[RPBE//rev-vdW-DF2] reaction Ru(EtCp)2* → Ru(EtCp)* + (EtCp)* on Ru(10-15) (remark: this method puts whole depositions too far uphill): reaction energy (each species adsorbed separately) = -2.67 eV
[optB88-vdW//rev-vdW-DF2] reaction SiH2OCH3* → SiHOCH3* + H* on Si-terminated ZrSi2(021) (axes c < a < b) (remark: not checked against measurements): reaction energy (each species adsorbed separately) = 0.00 eV